Computed values

Mo Σ17(410) grain boundary by r²SCAN (relaxing) → boundary energy 2.15 J/m², excess volume 0.233 Å